| crystal | space group | system | method | remark | ionization potential [eV] | lab value |
|---|---|---|---|---|---|---|
| Sr2Zn3O5 | Immm | (010) surface, 4.2 Å film | DFT-HSE06 | - | 5.66 | - |
| monoclinic K2BF6(010) surface | Cm | 10.4 Å thick film | DFT-PBEsol | - | 6.79 | - |
| rhombohedral BiSbSeTe2 | R3m | 2D sheet, 2-layer | rev-vdW-DF2 | - | 5.14 | - |
| 15R-zinc sulfide(11-20) surface | - | 7.6 Å thick film | DFT (LDA) | - | 6.19 | ZnS (phase not stated): ionisation energy = 7.5 eV (photothreshold) |
| CsSnSbBr6 | P312 | (11-20) surface, 3.7 Å film | N12-SX | - | 6.29 | - |
| KScSe2 | R-3m | (11-20) surface, 7.9 Å film | HISS | - | 5.43 | - |
| orthorhombic lithium magnesium indium oxide (LiMgInO3) | Imm2 | (010)-oriented surface, 8.6 Å thick film | MGGAC | - | 5.82 | - |
| perovskite cadmium metastannate(100) surface | - | 8.4 Å thick film | DFT-r2SCAN | - | 6.68 | - |
| monoclinic Cu2ZnSiS3Se(010) surface | Cm | 14.8 Å thick film | DFT-PBEsol | - | 5.54 | - |
| tetragonal barium strontium iron oxide (Ba2SrFeO6) | I4/m | (100)-oriented surface, 5.9 Å thick film | DFT-HSE06 | - | 4.67 | - |
| orthorhombic strontium calcium phosphide (Sr2CaP4) | Fdd2 | (010)-oriented surface, 8.6 Å thick film | DFT-PBEsol | - | 3.22 | - |
| monoclinic thallium lead selenide (Tl2Pb2Se3) | C2/m | (110)-oriented surface, 8.2 Å thick film | HISS | - | 5.13 | - |
| tetragonal cesium gold bromide (Cs5AuBr4) | I4/mmm | (110)-oriented surface, 14.4 Å thick film | DFT-HSE06 | - | 4.92 | - |
| orthorhombic InGa2AsSb2(010) surface | Imm2 | 12.9 Å thick film | DFT-PBEsol | - | 4.64 | - |
| rhombohedral strontium iodide | R-3m | 2D sheet, 3-layer | r2SCAN+D4 | - | 6.98 | - |
| silver nickelate | - | film, in (100) orientation,, thickness t ≈ 10 Å (ordered-cell indices) | DFT-HSE06 | doubtful | 5.97 | - |
| tetragonal Al2GeTe(110) surface | I-42d | 19.0 Å thick film | MS-PBEl | - | 4.89 | - |
| cubic cesium hexachloroselenate(110) surface | Fm-3m | 14.5 Å thick film | optB88-vdW | - | 6.66 | - |
| Ba2TiSe4 | I4/mmm | (100) surface, 7.4 Å film | r2SCAN+SOC | doubtful: the cell's symmetry or starting geometry may have kept it from a lower structure | 4.27 | - |
| SrCaGe | F-43m | (110) surface, 10.4 Å film | DFT-PBEsol | - | 3.09 | - |
| tetragonal Li4OBr2(100) surface | I4/mmm | 9.7 Å thick film | DFT-r2SCAN | - | 5.86 | - |
| orthorhombic scandium(III) telluride(100) surface | Fddd | 4.1 Å thick film | DFT-r2SCAN | - | 5.28 | - |
| rhombohedral Mg2STe(11-20) surface | R3m | 6.4 Å thick film | mTASK | - | 5.85 | - |
| tetragonal copper molybdenum selenide (Cu2MoSe4) | I-42m | 2D sheet, 3-layer | HSE12s | - | 5.97 | - |